Calculations on InAlPSb (space group P3m1) with PBE yield an atomic volume of 28.0 Å3/atom.

With PBEsol, we obtain for a substitutional Ir impurity at the Ru site in intermetallic RuNiAl2 (space group P4/mmm) (1 of 8 replaced) a D(E) averaged from about 0.4 eV below to about 0.4 eV above E_F of 0.344 states/eV per atom.